Formula	Space group	Case	Method	Result
CoGe2	Cmce	compare: mixture	LDA against the same mixture relaxed again	energy above the competing phase assemblage in the local-density approximation -47 meV atom⁻¹
Ti3Mn2Au	P4/mmm	-	r2SCAN	cell volume per atom 15.4 Å^3/atom